Calculated properties

GGA-PBEsol run on Pt (space group Fm-3m), interstitial H at the 1/2⟨110⟩ 60° dislocation, Burgers vector 1/2⟨110⟩, line along ⟨110⟩, glide plane (111), one defect per 8.3 Å of line finished: nearest-neighbor distance of H in the bulk = 1.84 angstrom, Löwdin partial charge of H in bulk material = -0.10 e
HSE06 hybrid DFT run on beta-Ga₂O₃ (space group #12), defect pair of a Ga vacancy and Hf substituting for Ga, on the Ga site with 4 O neighbours at a mean 1.84 Å and the Ga site with 4 O neighbours at a mean 1.84 Å, net spin 2 μB at charge +2 and 1 μB at charge +1 (remark: one charge is never the lowest (negative U); the pair isn't bound at some charges; one vibration describes it poorly; such values missed their lab check) finished: mean number of phonons emitted (Huang–Rhys factor) on relaxing in charge state +2 from the charge +1 geometry = 62, energy of the effective phonon mode at charge +2, 1D configuration coordinate for the +2/+1 transition = 20 meV, mean number of phonons emitted (Huang–Rhys factor) on relaxing in charge state +1 from the charge +2 geometry = 79, energy of the effective phonon mode at charge +1, 1D configuration coordinate for the +2/+1 transition = 30 meV
ωB97M-V without VV10//ωB97X-D3(BJ) run on gaseous Co(acac)(CO), name: (acetylacetonato)(carbonyl)cobalt finished: molecular dipole moment = 1.88 D
r²SCAN molecular dynamics run on initially bare monoclinic HfO2(-111), then modified (O replaced by S: 0.8 per nm²), recoil ejection of Hf from the surface, kick along the outward normal to the Hf atom, which has 5 Hf-O and 1 Hf-S bonds to the surface and lies 1.13 Å below the highest atom, 1.31 nm² cell at 0 K (remark: not checked against measurements; it passes close to another atom) finished: critical recoil energy for the Hf to be ejected as HfOS = 17.3 eV
RPBE run on diffusion of the pair of substitutional P and a vacancy on Al sites along the Σ3 (112)[1-10] symmetric tilt grain boundary in L12 Al3Sc (remark: not checked against measurements) finished: activation energy for migration along [11̄0] = 1.26 eV, activation energy for migration along [111̄] = 1.48 eV, lowest-direction migration energy relative to bulk = 0.18 eV, migration barrier in the easiest direction minus the bulk's, plus the segregation energy = -1.11 eV
LAK on r²SCAN geometries run on amorphous In-Ga-Zn oxide (In:Ga:Zn = 1:1:2), O atom (neighbours Zn at 1.86 Å (which has 3 O), Ga at 1.87 Å (4 O), Ga at 1.89 Å (4 O); 3.33 Å from the defect) at an O vacancy (charge +2; the missing O was bonded to 2 In and 1 Ga; nearest metals In at 2.3 Å, In at 2.3 Å, Ga at 3.2 Å, Ga at 3.3 Å and Ga at 3.3 Å) (remark: such values missed their lab check; a learned potential made the glass; includes a lasting rearrangement of the glass) finished: ¹⁷O quadrupole coupling C_Q (eQV_zz/h) = 5.11 MHz, EFG asymmetry parameter η = 0.51
rev-vdW-DF2 run on reaction Ir(cod)(Cp)* → Ir(cyclo[CCHCHCHCH])(cod)* + H* on Ir(211) precovered with 1.6 (Cp) per nm², 1.82 nm² cell, cod: 1,5-cyclooctadiene (remark: the barrier may be far too high, as the path may not begin at the reactant's lowest pose) finished: C–H distance in the transition state, breaking bond = 1.46 angstrom, rigid-slab imaginary frequency at the first-order saddle point, given as a positive number = 737 cm⁻¹, net adsorbate charge at the transition state from Bader analysis = -0.32 e, ZPE correction to the forward barrier = -0.25 eV
r2SCAN meta-GGA run on complex of one oxygen vacancy and 2 hydrogen atoms near the interface of Al₂O₃ on GaN(0001), 0.8 Å into the amorphous Al2O3 from interface 1, the Ga face, (0001), of GaN against Al2O3 (remark: one site in one model; the passivant doesn't stay bonded at the defect; a nearby site is lower; a lower state of another sort isn't counted; the same calculation in HSE06 missed its lab check) finished: energy of the +4/+2 transition level relative to the valence-band edge of GaN = 0.09 eV
r2SCAN meta-GGA run on ZnGaInO₄ (space group #10), defect pair of a Ga vacancy and Sn substituting for Ga, with its cations ordered, net spin 1 μB at charge -1 and 0 μB at charge -2 (remark: one charge is never the lowest (negative U); this method missed its lab check) finished: (-1/-2) double acceptor level above the valence band = 0.72 eV, (-1/-2) double acceptor level below the conduction band = 1.07 eV
harmonic transition-state theory on r²SCAN+rVV10//rev-vdW-DF2 run on SiH₃CH₃* → CH₃* + SiH₃* on tetragonal MoSi₂(112) (Si-terminated) with 1.8 C₆H₆/nm² preadsorbed, 1.65 nm² cell (remark: the same calculation in rev-vdW-DF2 missed its lab check on clean surfaces' barriers; an adsorbed state may be short-lived) finished: common logarithm of the rate constant of the back reaction in s⁻¹ per site, at 300 °C and unit coverages = -7.3
PBEsol ΔSCF on r²SCAN+rVV10 geometries run on (0001) face of beta-Si₃N₄ bearing 6.0 OH and 6.0 NH species per square nanometre, Al atom (bonded to 2 C and Cl, and to O of the surface) of intact adsorbed AlMe2Cl, coverage 0.67 per nm² (remark: not checked against measurements; the surface is metastable, as it has a lower form; a bond of the surface opens) finished: ΔE_B(Al 2p3/2) relative to gaseous Me2AlCl (reference Al bound to 2 C and Cl) = -2.43 eV
transition-state theory on RPBE with PBEsol's prefactor run on a single Os adatom on Rh(111) (remark: the same calculation in r2SCAN+rVV10 missed its lab check on barriers; functionals disagree on its spin) finished: site-to-site jump frequency per path along the easiest direction at 25 °C = 3.4e+07 s⁻¹, site-to-site jump frequency per path along the easiest direction at 100 °C = 3.4e+08 s⁻¹, site-to-site jump frequency per path along the easiest direction at 250 °C = 4.6e+09 s⁻¹, site-to-site jump frequency per path along the easiest direction at 400 °C = 2e+10 s⁻¹
rev-vdW-DF2 run on Si(111) surface with all other sites capped by H, band of the Si-Cl stretch of Cl bonded to Si (one mode per cell) at the reacting site after the step SiHCl3(g) → SiHCl2* + Cl* (at two neighbouring top atoms (bare Si and bare Si)), 1.2 nm² cell (remark: the product may have lower forms) finished: ω_harm = 495 cm⁻¹
LAK with a full core hole on r²SCAN geometries run on amorphous In-Ga-Zn oxide (In:Ga:Zn = 2:1:3), O atom (neighbours Zn at 1.93 Å (which has 4 O), Zn at 1.96 Å (4 O), Zn at 2.00 Å (4 O), In at 2.29 Å (5 O); 2.48 Å from the defect) at an O vacancy (charge +2; the missing O was bonded to 1 In, 1 Ga and 2 Zn; nearest metals Zn at 2.1 Å, Zn at 2.1 Å, In at 2.4 Å, Ga at 2.6 Å and In at 3.0 Å), 1 eV broadening, energy scale calibrated to ZnO's measured peak (remark: such values missed their lab check; a learned potential made the glass) finished: rising-edge energy at 0.25 Mb in the O K-edge absorption spectrum = 531.78 eV, centroid energy of the O K-edge absorption spectrum between 528 and 548 eV = 538.60 eV, location of the 1st of 2 maxima in the O K-edge absorption cross-section = 535.2 eV, O K-edge NEXAFS peak energy (2nd peak out of 2) = 540.6 eV
DFT-LDA run on Y-substituted wurtzite ZnO (cation-site fraction 12.5%) with compensating cation vacancies (cation-site fraction 6.25%), stress-free, one quasi-random Zn39Y6O48 cell (remark: not checked against measurements) finished: basal-plane static dielectric constant at fixed strain = 11.63, static dielectric tensor component ε_33 at fixed strain = 11.21
r2SCAN meta-GGA run on CoSi2 (space group Fm-3m), Os migration by the vacancy mechanism, on Co's site, paired with a vacancy of Co (remark: this method missed its lab check; an upper bound) finished: activation energy of diffusion at a fixed vacancy concentration = 2.09 eV
DD-r²SCAN run on wurtzite GaN (space group P63mc), S on N's site next to a vacancy of N, net spin 1 μB at charge +1 and 0 μB at charge 0 (remark: such values missed their lab check) finished: PL FWHM (0 K, hole capture, initial charge 0) = 0.40 eV
rev-vdW-DF2 run on α-cristobalite SiO2(101) with 4.9 single silanols per nm², band of the Si-O stretch of OH bonded to Hf and Si (one mode per cell) at the reacting site after the step Hf-O-H* + GaMe3 → Hf-O-GaMe2* + CH4 (earlier: HfCl4 binds at O-H and loses Cl as HCl, then H2O replaces the grafted group's Cl with OH, releasing HCl (three times)), 1.6 nm² cell (remark: such values missed their lab check in r2SCAN+rVV10; the product may have lower forms) finished: ω_harm = 816 cm⁻¹
LAK ΔSCF on r²SCAN geometries run on non-crystalline In-Zn oxide of metal composition In:Zn = 1:1, O atom (neighbours Zn at 1.94 Å (which has 4 O), In at 2.13 Å (5 O), In at 2.24 Å (5 O), In at 2.24 Å (6 O)), defect-free, quenched sample 6 (remark: not checked against measurements; a learned potential made the glass) finished: O 1s XPS binding energy shift vs. the mean over O atoms in the defect-free film = 0.36 eV
CCSD(T)//ωB97X-D3(BJ) run on gas-phase dissociative electron attachment e⁻ + SiF3(NHtBu) → SiF3 + NHtBu⁻ (remark: not checked against measurements) finished: thermodynamic threshold (T = 0 K) = 4.11 eV
r²SCAN on r²SCAN+rVV10 geometries run on ZrSiO₄ with an amorphous structure, reaction Si-O + H2 → Si-H + H-O of one molecule with one Si-O bond, at one 1.65 Å bond picked as typical, with the attacked Si bonded to 4 O, and the leaving O to 1 Si and 2 Zr at angles of 98° and 139° to the bond (remark: the same calculation in r2SCAN+rVV10 missed its lab check on reaction energies; a learned potential made the glass; the search is unsure in glasses with a metal; the attacked bond doesn't fully break) finished: energy of reaction from the separated gas molecule and glass, negative when energetically favored = 1.95 eV
r²SCAN on HSE06 geometries run on HfZrO4 (space group Pc), La on Zr's site next to N on O's site, polar orthorhombic phase, Hf and Zr in alternate (001) planes, charge +1, spin 1/2, on the O site with 2 Hf and 2 Zr at a mean 2.19 Å, about C1 symmetry, nucleus: O with 2 Hf at 2.15 to 2.36 Å and 2 Zr at 2.20 to 2.36 Å, 2.54 Å from the atom with the most spin finished: ¹⁷O quadrupole coupling constant = -0.56 MHz, ∫(ρ↑ − ρ↓) dV over the atom's Voronoi cell = 0.046 electrons
HSE06 on r²SCAN geometries run on AlAs:S (F-43m, N_S = 6.8×10²⁰ cm⁻³, 3.12% of As sites), periodic array of neutral dopants, at the undoped r2SCAN lattice, no spin-orbit coupling (remark: not checked against measurements) finished: rigid-band Fermi level above the CBM of the pristine host at the same electron density = 0.337 eV, DOS at the Fermi level in the rigid-band approximation (undoped host, same electron density) = 3.5e+21 per eV per cm³
BEEF-vdW on rescaled rev-vdW-DF2 geometries run on O migration toward the Ni/Si-terminated (010) face of NiSi from just beneath it, axes b < a < c, the most weakly bound atom of an adsorbed layer of 10.4 O atoms/nm² (6 per cell), with the others left on the surface, from its most stable site 2.15 to 4.3 Å deep to that up to 2.15 Å deep (remark: not checked against measurements) finished: effective barrier for the overall process, ZPE not included = 0.27 eV